Computed values

[r2SCAN, harmonic] cubic perovskite CaNiH3, at: R: lowest zone-center optical phonon frequency from r2SCAN (imaginary modes shown as negative) = 197 cm^-1, highest Γ-point phonon frequency without LO-TO splitting (r2SCAN) = 1179 cm^-1, lowest phonon frequency at cell-doubling wave vectors from r2SCAN (negative values denote imaginary modes) = 136 cm^-1, most negative vibrational frequency with the r2SCAN meta-GGA (0 if all frequencies are real) = 0 cm^-1, maximum phonon frequency (r2SCAN) = 1271 cm^-1, average phonon frequency ⟨ω⟩ calculated with r2SCAN = 649 cm^-1
[r2SCAN+rVV10, harmonic] Sr4As2O in No. 139, element: Sr: lowest zone-center optical phonon frequency from r2SCAN (imaginary modes shown as negative) = 61 cm^-1, highest Γ-point phonon frequency without LO-TO splitting (r2SCAN) = 367 cm^-1, lowest phonon frequency at cell-doubling wave vectors from r2SCAN (negative values denote imaginary modes) = 28 cm^-1, most negative vibrational frequency with the r2SCAN meta-GGA (0 if all frequencies are real) = 0 cm^-1, maximum phonon frequency (r2SCAN) = 459 cm^-1, average phonon frequency ⟨ω⟩ calculated with r2SCAN = 142 cm^-1
[r2SCAN+D4, harmonic] Li4SeBr2 in No. 160: lowest zone-center optical phonon frequency from r2SCAN (imaginary modes shown as negative) = 23 cm^-1, highest Γ-point phonon frequency without LO-TO splitting (r2SCAN) = 393 cm^-1, lowest phonon frequency at cell-doubling wave vectors from r2SCAN (negative values denote imaginary modes) = 12 cm^-1, most negative vibrational frequency with the r2SCAN meta-GGA (0 if all frequencies are real) = 0 cm^-1, maximum phonon frequency (r2SCAN) = 458 cm^-1, average phonon frequency ⟨ω⟩ calculated with r2SCAN = 213 cm^-1
[r2SCAN+rVV10, harmonic] LiBaSb in No. 194, element: Ba: lowest zone-center optical phonon frequency from r2SCAN (imaginary modes shown as negative) = 66 cm^-1, highest Γ-point phonon frequency without LO-TO splitting (r2SCAN) = 332 cm^-1, lowest phonon frequency at cell-doubling wave vectors from r2SCAN (negative values denote imaginary modes) = 36 cm^-1, most negative vibrational frequency with the r2SCAN meta-GGA (0 if all frequencies are real) = 0 cm^-1, maximum phonon frequency (r2SCAN) = 348 cm^-1, average phonon frequency ⟨ω⟩ calculated with r2SCAN = 153 cm^-1
[r2SCAN, harmonic] Pb2Sm2O7 in No. 227, element: Sm: lowest zone-center optical phonon frequency from r2SCAN (imaginary modes shown as negative) = 76 cm^-1, highest Γ-point phonon frequency without LO-TO splitting (r2SCAN) = 636 cm^-1, lowest phonon frequency at cell-doubling wave vectors from r2SCAN (negative values denote imaginary modes) = 64 cm^-1, most negative vibrational frequency with the r2SCAN meta-GGA (0 if all frequencies are real) = 0 cm^-1, maximum phonon frequency (r2SCAN) = 650 cm^-1, average phonon frequency ⟨ω⟩ calculated with r2SCAN = 294 cm^-1
[r2SCAN, harmonic] BeCrO4 in No. 82, element: O: lowest zone-center optical phonon frequency from r2SCAN (imaginary modes shown as negative) = 111 cm^-1, highest Γ-point phonon frequency without LO-TO splitting (r2SCAN) = 997 cm^-1, lowest phonon frequency at cell-doubling wave vectors from r2SCAN (negative values denote imaginary modes) = 10 cm^-1, most negative vibrational frequency with the r2SCAN meta-GGA (0 if all frequencies are real) = 0 cm^-1, maximum phonon frequency (r2SCAN) = 1067 cm^-1, average phonon frequency ⟨ω⟩ calculated with r2SCAN = 490 cm^-1
[r2SCAN, harmonic] Zr6OsBi2 in No. 189, at: A: lowest zone-center optical phonon frequency from r2SCAN (imaginary modes shown as negative) = 69 cm^-1, highest Γ-point phonon frequency without LO-TO splitting (r2SCAN) = 221 cm^-1, lowest phonon frequency at cell-doubling wave vectors from r2SCAN (negative values denote imaginary modes) = -30 cm^-1, most negative vibrational frequency with the r2SCAN meta-GGA (0 if all frequencies are real) = -30 cm^-1, maximum phonon frequency (r2SCAN) = 221 cm^-1, lowest phonon at A (negative if imaginary) by r2SCAN = -30 cm⁻¹
[r2SCAN+rVV10, harmonic] ScAlSe3 in No. 12: lowest zone-center optical phonon frequency from r2SCAN (imaginary modes shown as negative) = 40 cm^-1, highest Γ-point phonon frequency without LO-TO splitting (r2SCAN) = 412 cm^-1, lowest phonon frequency at cell-doubling wave vectors from r2SCAN (negative values denote imaginary modes) = 14 cm^-1, most negative vibrational frequency with the r2SCAN meta-GGA (0 if all frequencies are real) = 0 cm^-1, maximum phonon frequency (r2SCAN) = 447 cm^-1, average phonon frequency ⟨ω⟩ calculated with r2SCAN = 187 cm^-1
[r2SCAN, harmonic] NbSiSb in P4/nmm, element: Sb: lowest zone-center optical phonon frequency from r2SCAN (imaginary modes shown as negative) = 109 cm^-1, highest Γ-point phonon frequency without LO-TO splitting (r2SCAN) = 378 cm^-1, lowest phonon frequency at cell-doubling wave vectors from r2SCAN (negative values denote imaginary modes) = 71 cm^-1, most negative vibrational frequency with the r2SCAN meta-GGA (0 if all frequencies are real) = 0 cm^-1, maximum phonon frequency (r2SCAN) = 403 cm^-1, average phonon frequency ⟨ω⟩ calculated with r2SCAN = 221 cm^-1
[r2SCAN, harmonic] Ba2PdRhN2 in No. 47: lowest zone-center optical phonon frequency from r2SCAN (imaginary modes shown as negative) = 70 cm^-1, highest Γ-point phonon frequency without LO-TO splitting (r2SCAN) = 737 cm^-1, lowest phonon frequency at cell-doubling wave vectors from r2SCAN (negative values denote imaginary modes) = 32 cm^-1, most negative vibrational frequency with the r2SCAN meta-GGA (0 if all frequencies are real) = 0 cm^-1, maximum phonon frequency (r2SCAN) = 737 cm^-1, average phonon frequency ⟨ω⟩ calculated with r2SCAN = 236 cm^-1
[r2SCAN, harmonic] Cu2ZnSiO4 in No. 21, element: Cu: lowest zone-center optical phonon frequency from r2SCAN (imaginary modes shown as negative) = 91 cm^-1, highest Γ-point phonon frequency without LO-TO splitting (r2SCAN) = 929 cm^-1, lowest phonon frequency at cell-doubling wave vectors from r2SCAN (negative values denote imaginary modes) = 39 cm^-1, maximum phonon frequency (r2SCAN) = 1013 cm^-1, average phonon frequency ⟨ω⟩ calculated with r2SCAN = 394 cm^-1, upper bound over lower bound of the lowest forbidden phonon frequency range (DFT-r2SCAN, 1 if there is none) = 1.02
[r2SCAN, harmonic] Sr4Pt4GeP3 in No. 146: lowest zone-center optical phonon frequency from r2SCAN (imaginary modes shown as negative) = 63 cm^-1, highest Γ-point phonon frequency without LO-TO splitting (r2SCAN) = 369 cm^-1, lowest phonon frequency at cell-doubling wave vectors from r2SCAN (negative values denote imaginary modes) = 46 cm^-1, most negative vibrational frequency with the r2SCAN meta-GGA (0 if all frequencies are real) = 0 cm^-1, maximum phonon frequency (r2SCAN) = 378 cm^-1, average phonon frequency ⟨ω⟩ calculated with r2SCAN = 157 cm^-1
[r2SCAN+rVV10, harmonic] SbPI6 in R3: lowest zone-center optical phonon frequency from r2SCAN (imaginary modes shown as negative) = 37 cm^-1, highest Γ-point phonon frequency without LO-TO splitting (r2SCAN) = 255 cm^-1, lowest phonon frequency at cell-doubling wave vectors from r2SCAN (negative values denote imaginary modes) = 18 cm^-1, most negative vibrational frequency with the r2SCAN meta-GGA (0 if all frequencies are real) = 0 cm^-1, maximum phonon frequency (r2SCAN) = 280 cm^-1, average phonon frequency ⟨ω⟩ calculated with r2SCAN = 94 cm^-1
[r2SCAN, harmonic] TaNiGe in No. 62, element: Ge: lowest zone-center optical phonon frequency from r2SCAN (imaginary modes shown as negative) = 69 cm^-1, highest Γ-point phonon frequency without LO-TO splitting (r2SCAN) = 305 cm^-1, lowest phonon frequency at cell-doubling wave vectors from r2SCAN (negative values denote imaginary modes) = 53 cm^-1, most negative vibrational frequency with the r2SCAN meta-GGA (0 if all frequencies are real) = 0 cm^-1, maximum phonon frequency (r2SCAN) = 308 cm^-1, average phonon frequency ⟨ω⟩ calculated with r2SCAN = 183 cm^-1
[r2SCAN, harmonic] Ti5ON4 in R-3m: lowest zone-center optical phonon frequency from r2SCAN (imaginary modes shown as negative) = 129 cm^-1, highest Γ-point phonon frequency without LO-TO splitting (r2SCAN) = 594 cm^-1, lowest phonon frequency at cell-doubling wave vectors from r2SCAN (negative values denote imaginary modes) = 42 cm^-1, most negative vibrational frequency with the r2SCAN meta-GGA (0 if all frequencies are real) = 0 cm^-1, maximum phonon frequency (r2SCAN) = 606 cm^-1, average phonon frequency ⟨ω⟩ calculated with r2SCAN = 370 cm^-1
[r2SCAN, harmonic] Sc3IF8 in No. 123: lowest zone-center optical phonon frequency from r2SCAN (imaginary modes shown as negative) = 33 cm^-1, highest Γ-point phonon frequency without LO-TO splitting (r2SCAN) = 619 cm^-1, lowest phonon frequency at cell-doubling wave vectors from r2SCAN (negative values denote imaginary modes) = 12 cm^-1, most negative vibrational frequency with the r2SCAN meta-GGA (0 if all frequencies are real) = 0 cm^-1, maximum phonon frequency (r2SCAN) = 658 cm^-1, average phonon frequency ⟨ω⟩ calculated with r2SCAN = 256 cm^-1
[r2SCAN+rVV10, harmonic] Ca2LuAgSe4 in No. 65, element: Ag: lowest zone-center optical phonon frequency from r2SCAN (imaginary modes shown as negative) = 26 cm^-1, highest Γ-point phonon frequency without LO-TO splitting (r2SCAN) = 248 cm^-1, lowest phonon frequency at cell-doubling wave vectors from r2SCAN (negative values denote imaginary modes) = 22 cm^-1, most negative vibrational frequency with the r2SCAN meta-GGA (0 if all frequencies are real) = 0 cm^-1, maximum phonon frequency (r2SCAN) = 260 cm^-1, average phonon frequency ⟨ω⟩ calculated with r2SCAN = 130 cm^-1
[r2SCAN, harmonic] Li4Ti11B6O12 in No. 189: lowest zone-center optical phonon frequency from r2SCAN (imaginary modes shown as negative) = -57 cm^-1, highest Γ-point phonon frequency without LO-TO splitting (r2SCAN) = 1052 cm^-1, lowest phonon frequency at cell-doubling wave vectors from r2SCAN (negative values denote imaginary modes) = -95 cm^-1, most negative vibrational frequency with the r2SCAN meta-GGA (0 if all frequencies are real) = -95 cm^-1, maximum phonon frequency (r2SCAN) = 1052 cm^-1
[r2SCAN, harmonic] RbPdTlP2 in No. 63, element: Rb: lowest zone-center optical phonon frequency from r2SCAN (imaginary modes shown as negative) = 18 cm^-1, highest Γ-point phonon frequency without LO-TO splitting (r2SCAN) = 500 cm^-1, lowest phonon frequency at cell-doubling wave vectors from r2SCAN (negative values denote imaginary modes) = 8 cm^-1, most negative vibrational frequency with the r2SCAN meta-GGA (0 if all frequencies are real) = 0 cm^-1, maximum phonon frequency (r2SCAN) = 500 cm^-1, average phonon frequency ⟨ω⟩ calculated with r2SCAN = 137 cm^-1
[r2SCAN+rVV10, harmonic] GeOsSe in No. 14, element: Ge: lowest zone-center optical phonon frequency from r2SCAN (imaginary modes shown as negative) = 80 cm^-1, highest Γ-point phonon frequency without LO-TO splitting (r2SCAN) = 313 cm^-1, lowest phonon frequency at cell-doubling wave vectors from r2SCAN (negative values denote imaginary modes) = 74 cm^-1, most negative vibrational frequency with the r2SCAN meta-GGA (0 if all frequencies are real) = 0 cm^-1, maximum phonon frequency (r2SCAN) = 313 cm^-1, average phonon frequency ⟨ω⟩ calculated with r2SCAN = 190 cm^-1
[r2SCAN+rVV10, harmonic] LuAlC in Cmcm: lowest zone-center optical phonon frequency from r2SCAN (imaginary modes shown as negative) = 125 cm^-1, highest Γ-point phonon frequency without LO-TO splitting (r2SCAN) = 633 cm^-1, lowest phonon frequency at cell-doubling wave vectors from r2SCAN (negative values denote imaginary modes) = 52 cm^-1, most negative vibrational frequency with the r2SCAN meta-GGA (0 if all frequencies are real) = 0 cm^-1, maximum phonon frequency (r2SCAN) = 680 cm^-1, average phonon frequency ⟨ω⟩ calculated with r2SCAN = 320 cm^-1
[r2SCAN, harmonic] orthorhombic BeSiN2 in No. 33, element: Be: lowest zone-center optical phonon frequency from r2SCAN (imaginary modes shown as negative) = 304 cm^-1, highest Γ-point phonon frequency without LO-TO splitting (r2SCAN) = 953 cm^-1, lowest phonon frequency at cell-doubling wave vectors from r2SCAN (negative values denote imaginary modes) = 204 cm^-1, most negative vibrational frequency with the r2SCAN meta-GGA (0 if all frequencies are real) = 0 cm^-1, maximum phonon frequency (r2SCAN) = 1105 cm^-1, average phonon frequency ⟨ω⟩ calculated with r2SCAN = 632 cm^-1
[r2SCAN, harmonic] LaRhIn2 in Cmcm: lowest zone-center optical phonon frequency from r2SCAN (imaginary modes shown as negative) = 74 cm^-1, highest Γ-point phonon frequency without LO-TO splitting (r2SCAN) = 157 cm^-1, lowest phonon frequency at cell-doubling wave vectors from r2SCAN (negative values denote imaginary modes) = -10 cm^-1, most negative vibrational frequency with the r2SCAN meta-GGA (0 if all frequencies are real) = -10 cm^-1, maximum phonon frequency (r2SCAN) = 167 cm^-1
[r2SCAN, harmonic] ThW2O8 in I4/m: lowest zone-center optical phonon frequency from r2SCAN (imaginary modes shown as negative) = 64 cm^-1, highest Γ-point phonon frequency without LO-TO splitting (r2SCAN) = 1016 cm^-1, lowest phonon frequency at cell-doubling wave vectors from r2SCAN (negative values denote imaginary modes) = -38 cm^-1, most negative vibrational frequency with the r2SCAN meta-GGA (0 if all frequencies are real) = -38 cm^-1, maximum phonon frequency (r2SCAN) = 1016 cm^-1
[r2SCAN+rVV10, harmonic] RbAgAu2Se2 in No. 12, element: Rb: lowest zone-center optical phonon frequency from r2SCAN (imaginary modes shown as negative) = 43 cm^-1, highest Γ-point phonon frequency without LO-TO splitting (r2SCAN) = 252 cm^-1, lowest phonon frequency at cell-doubling wave vectors from r2SCAN (negative values denote imaginary modes) = 23 cm^-1, most negative vibrational frequency with the r2SCAN meta-GGA (0 if all frequencies are real) = 0 cm^-1, maximum phonon frequency (r2SCAN) = 258 cm^-1, average phonon frequency ⟨ω⟩ calculated with r2SCAN = 101 cm^-1